Compound & Space group & Theory & Result \\
\hline
tetragonal Pd$_{12}$CuBi$_3$ & P4/mmm & r²SCAN & density of states at the Fermi level 0.43 per eV per atom \\
Pd2Pt6In & P42/mnm & r²SCAN & nearest-neighbour bond length d(Pd–In) 2.77 angstrom; minimum Pt–Pt interatomic distance 2.78 angstrom \\